DFT results

Q: What does hybrid DFT (HSE06) give for the (110) surface plane of La2NiSn4 intermetallic in Amm2, #38 (6.4 Å film)?
A: The work function φ is 3.76 eV.